First-principles data

| Crystal | Space group | System | Method | Remark | Result |
|---|---|---|---|---|---|
| amorphous In-Zn oxide (In:Zn = 1:2) | - | O atom (neighbours In at 2.11 Å (which has 5 O), In at 2.14 Å (6 O), In at 2.14 Å (6 O), In at 2.27 Å (5 O)), defect-free, quenched sample 2, 1 eV broadening, energy scale calibrated to ZnO's measured peak | LAK with a full core hole on r²SCAN geometries | such values missed their lab check; a learned potential made the glass | onset of the O K-edge absorption (where the cross-section reaches 0.25 Mb) 531.81 eV; centroid of the O K-edge absorption (over 528 to 548 eV) 538.59 eV; peak energy of the O K-edge absorption (1st of 2 peaks) 533.5 eV; peak energy of the O K-edge absorption (2nd of 2 peaks) 541.0 eV |
| amorphous In-Ga-Zn oxide (In:Ga:Zn = 2:3:1) | - | In atom (bonded to 5 O; 3.81 Å from the defect) at interstitial H (charge +1; as a hydroxyl; nearest metals Ga at 2.3 Å, Zn at 2.5 Å, In at 2.6 Å, Ga at 3.0 Å and In at 3.2 Å) | LAK on r²SCAN geometries | such values missed their lab check, which had only other elements; a learned potential made the glass | quadrupole coupling C_Q of ¹¹⁵In 297 MHz |
| beta-Ga2O3 | C2/m | In on Ga's site next to Sn on Ga's site, charge +1, on the Ga site with 6 O at 1.94 to 2.07 Å, atom: Sn with 6 O at 2.01 to 2.11 Å, part of the defect | r²SCAN ΔSCF | such values missed their lab check, which had only other elements | core-level Sn 3d binding-energy shift (relative to Sn on Ga's site at charge +1) 0.01 eV; initial-state part of the Sn 3d shift (relative to Sn on Ga's site at charge +1) 0.01 eV; final-state (screening) part of the Sn 3d shift (relative to Sn on Ga's site at charge +1) 0.00 eV |
| gaseous InMe(NMe3) | - | name: methyl(trimethylamine)indium | binary-encounter-Bethe (BEB) theory on G0W0 levels//ωB97X-D3(BJ) | this method missed its lab check | peak total electron-impact ionization cross section 20.3 Å² |
| C on O's site with added H near the interface of amorphous Al2O3 on amorphous In3GaZn2O8 | - | 0.3 Å into the amorphous Al2O3 from interface 1 | HSE | one site in one model; the glass itself may hold the carrier; the passivant doesn't stay bonded at the defect; includes a wider rearrangement of the stack; an unsure charge correction; this method missed its lab check | transition level above valence band of amorphous In3GaZn2O8 (+7/+5) 2.24 eV |
| hydroxylated α-Al2O3(0001), with 15.3 bridging OH per nm² | - | band of the symmetric Si-Cl stretch of Cl bonded to Si (mixed with the motion of the slab's own bonds; skeletal bend at Al bonded to six O; one mode per cell) at the reacting site after the step O-H* + Si(nPr)Cl3 → O-Si(nPr)Cl2* + HCl, 1.4 nm² cell | GGA-PBEsol | such values missed their lab check in r2SCAN+rVV10; the product may have lower forms; less sure, as it couples to atoms that were held | harmonic wavenumber 426 cm-1 |
| amorphous In-Ga oxide (In:Ga = 1:5) | - | O atom (neighbours Ga at 1.88 Å (which has 4 O), Ga at 2.04 Å (4 O), Ga at 2.04 Å (4 O), In at 2.19 Å (6 O); 2.34 Å from the defect) at interstitial H (charge -1; as H on metal; nearest metals Ga at 1.6 Å, Ga at 1.9 Å, Ga at 2.6 Å, Ga at 2.9 Å and Ga at 3.0 Å) | LAK on r²SCAN geometries | such values missed their lab check; a learned potential made the glass; usually not the lowest form at this charge; the sign means little, as η is near 1 | quadrupole coupling C_Q of ¹⁷O -2.22 MHz; field-gradient asymmetry η 0.92 |
| gas-phase abstraction Rh(EtCp)(cod) + CH3 → Rh(cyclo[C(CHCH3)CHCHCHCH])(cod) + CH4 | - | cod: 1,5-cyclooctadiene | ωB97M-V//ωB97X-D3(BJ) | this method missed its lab check on transition metals' reaction enthalpies | reaction enthalpy at 298 K -66.3 kJ/mol; Gibbs energy of reaction at 100 °C and 1 bar -67.5 kJ/mol; Gibbs energy of reaction at 200 °C and 1 bar -67.4 kJ/mol; Gibbs energy of reaction at 300 °C and 1 bar -67.3 kJ/mol; Gibbs energy of reaction at 400 °C and 1 bar -67.1 kJ/mol |
| Mo1 P1 | P-6m2 | Y impurity, element-rich limits at μ_i = μ_i(pure element) or where a vacancy formation energy reaches zero, other compounds neglected | r²SCAN | this method missed its lab check; this route is in doubt | equilibrium activation energy of diffusion by Mo vacancies, from its most stable site (Mo-rich) 6.10 eV; equilibrium activation energy of diffusion by Mo vacancies, from its most stable site (P-rich) 4.69 eV |
| cluster of 3 Re atoms on Si(111) with each top Si atom bonded to one CH3 | - | most stable configuration found, no reaction with the surface | rev-vdW-DF2 | the same calculation in r2SCAN+rVV10 missed its lab check; rests on an intact structure that is metastable against reacting with the surface | binding energy per atom against isolated adatoms (positive if bound) 2.82 eV; energy to detach one atom as an isolated adatom 4.36 eV; energy per atom relative to the bulk metal 5.12 eV; binding energy per atom against free atoms (positive if bound) 2.96 eV |
| α-quartz SiO2(10-10) with 7.6 vicinal silanols per nm², after replacing 5.3 OH per nm² by F | - | 1.31 nm² cell | r²SCAN+rVV10 | from a provisional projection | mean ICOHP of the intact back bonds to O before the modification (surface Si bonded to 1 F of the added atoms) -9.03 eV; mean ICOHP of the intact back bonds to O after the modification (surface Si bonded to 1 F of the added atoms) -9.14 eV |
| gas-phase formation of Nb(NH2)4Cl and HCl from Nb(NH2)3Cl2 and NH3 by protonolysis | - | - | collision-limit rate theory on PW6B95-D3(BJ)//ωB97X-D3(BJ) | the same calculation in ωB97M-V missed its lab check on rates; no saddle was found, and the real rate may be far lower; a second search found a slower path, over a saddle | log10 of an upper bound on the rate constant in cm³ molecule⁻¹ s⁻¹ (100 °C, high-pressure limit) -19.6; log10 of an upper bound on the rate constant in cm³ molecule⁻¹ s⁻¹ (200 °C, high-pressure limit) -17.5; log10 of an upper bound on the rate constant in cm³ molecule⁻¹ s⁻¹ (300 °C, high-pressure limit) -16.1; log10 of an upper bound on the rate constant in cm³ molecule⁻¹ s⁻¹ (400 °C, high-pressure limit) -15.1 |